Computed values

PET-MAD-S 1.6 (machine-learned potential) predicts that Zr₂GaC (#166) has a stiffness matrix element C44 of 68.14 GPa, a ν (Hill average) of 0.234, an aggregate compressional wave velocity VP of 6.060 km s⁻¹, a transverse elastic wave velocity in the polycrystal of 3.573 km s⁻¹ and a θD from elastic constants of 458.1 K.
GFN1-xTB (tight binding) predicts that B₃GaP₄ (#156) has a stiffness matrix element C44 of 52.28 GPa, a ν (Hill average) of 0.240, an empirical-model Hv of 11.52 GPa, an aggregate compressional wave velocity VP of 8.291 km s⁻¹, a transverse elastic wave velocity in the polycrystal of 4.849 km s⁻¹ and a θD from elastic constants of 657.1 K.
PET-OMat-S+D3(BJ) (machine-learned potential) predicts that ordered Ga₀.₈Al₀.₂P₀.₂As₀.₈ (#160) has a stiffness matrix element C44 of 35.68 GPa, a ν (Hill average) of 0.256, an empirical-model Hv of 6.153 GPa, an aggregate compressional wave velocity VP of 5.125 km s⁻¹, a transverse elastic wave velocity in the polycrystal of 2.936 km s⁻¹ and a θD from elastic constants of 344.7 K.
PET-OMAD-S (machine-learned potential) gives RbLiCdTe₂ (#119) a stiffness matrix element C44 of 7.28 GPa, a ν (Hill average) of 0.278, an aggregate compressional wave velocity VP of 2.614 km s⁻¹, a transverse elastic wave velocity in the polycrystal of 1.451 km s⁻¹ and a θD from elastic constants of 152.9 K.